Calculated properties

When Mg3Zn4O7 (R3m, no. 160) (R3m configuration, 14% heteroatomic pairs) is calculated with LAK (remark: doubtful: it includes the strain energy of another functional's geometry), the formation energy from the elements is -2.27 eV per atom.